* Zr3In2Al(110) [No. 123], 6.5 Å thin film: HSE DOS near EF (about ±0.2 eV) 0.801 states/eV per atom
* WPt5Zn4(110) [No. 123], 7.9 Å thin film: r²SCAN DOS near EF (about ±0.2 eV) 0.452 states/eV per atom
* YbCr2Si2(100) [No. 139], 5.6 Å thin film: r²SCAN (remark: 4f moments left out) DOS near EF (about ±0.2 eV) 0.502 states/eV per atom, spin polarisation near the Fermi level -21.26 %, largest local spin magnetic moment μ_spin 3.639 μB
* fcc zirconium(110), 7.9 Å thin film: PBEsol+SOC DOS near EF (about ±0.2 eV) 1.522 states/eV per atom